compound; symmetry; case; method; remark; surface energy [J/m²]
cubic MgHfCuZn(110) slab; F-43m, #216; 6.7 Å thick; r2SCAN+SOC; doubtful: it includes the strain energy of another functional's geometry; 1.62
beta-lithium alanate(001) slab; -; 10.4 Å thick; PET-OMAD-S (machine-learned potential); -; 0.23
CaYPt2; Amm2; (110) surface, 10.0 Å film; N12; doubtful: it includes the strain energy of another functional's geometry; 0.93
rhombohedral ZnAlAsS(11-20) slab; R3m, #160; 3.9 Å thick; LDA; doubtful: it includes the strain energy of another functional's geometry; 0.68
cubic MgInBi(110) slab; F-43m, #216; 12.4 Å thick; PBEsol; -; 0.51
ZrSbSe; Immm; (100) surface, 7.5 Å film; PET-OMAD-S (machine-learned potential); -; 1.08
La3Ir2PtSn3; P-62m; (10-10) surface, 13.0 Å film; HSE06; doubtful: it includes the strain energy of another functional's geometry; 1.13
tetragonal Ca5Au4Ge(110) slab; P4/mmm, #123; 5.0 Å thick; HISS; doubtful: it includes the strain energy of another functional's geometry; 0.60
rhombohedral NaZrS2(11-20) slab; R-3m, #166; 7.2 Å thick; r2SCAN+SOC; -; 0.83
rhombohedral ordered BaSe0.5Te0.5(11-20) slab; R-3m, #166; 19.0 Å thick; LDA; doubtful: it includes the strain energy of another functional's geometry; 0.65
Ir2Ni; Immm; (010) surface, 12.9 Å film; MACE-MPA-0 (machine-learned potential); -; 2.60
tetragonal La3GaO(110) slab; P4/mmm, #123; 5.3 Å thick; PBEsol; -; 0.78
tetragonal Pb8Te(001) slab; I4/mmm, #139; 7.5 Å thick; r2SCAN+SOC; doubtful: it includes the strain energy of another functional's geometry; 0.27
hexagonal Be2Hf(11-20) slab; P6/mmm, #191; 15.1 Å thick; r2SCAN; -; 2.73
NaAlSe2; I4/mcm; (100) surface, 15.1 Å film; r2SCAN; -; 0.19
trigonal Pd7Cu4Ga(10-10) slab; P-3m1, #164; 7.3 Å thick; GAM; doubtful: it includes the strain energy of another functional's geometry; 1.41
Rb3AuSn4; Pmmn; (100) surface, 7.1 Å film; LDA; doubtful: it includes the strain energy of another functional's geometry; 0.29
tetragonal Nb3In(110) slab; P4/mmm, #123; 12.0 Å thick; r2SCAN+SOC; -; 1.91
trigonal Sc2MnRh3(10-10) slab; P-3m1, #164; 11.5 Å thick; PBEsol; -; 2.11
rhombohedral SrIn2P2(11-20) slab; R-3m, #166; 6.1 Å thick; r2SCAN; -; 0.86
tetragonal Fe2ZrSi2(100) slab; I4/mmm, #139; 3.8 Å thick; PBEsol; -; 2.59
NaHgPS4; I-4; (100) surface, 9.5 Å film; LDA; doubtful: it includes the strain energy of another functional's geometry; 0.22
cubic ZrNiCuAl(110) slab; F-43m, #216; 4.3 Å thick; PET-OMat-S (machine-learned potential); -; 1.58
LaIrIn2; Cmcm; (001) surface, 8.1 Å film; r2SCAN-L; doubtful: it includes the strain energy of another functional's geometry; 1.02